DFT results

full-Heusler MnFe2Si
functional: r²SCAN
heat of formation: -0.16 eV atom⁻¹

CdZn3Te4 in R3m, +4.5% uniaxial strain along [11-20], other dimensions held
functional: r²SCAN
lowest optical phonon frequency at Γ (imaginary shown as negative): 29.87 cm-1